## orthorhombic TiVGe [Ima2]
HSE06 results
electronic density of states near the Fermi level (within about 0.2 eV): 0.552 states/eV per atom

## ErScO2 [R-3m]
HSE06 results
electronic density of states near the Fermi level (within about 0.2 eV): 0.809 states/eV per atom
spin polarisation near the Fermi level: -84.06 %
largest on-site spin moment: 2.675 Bohr magnetons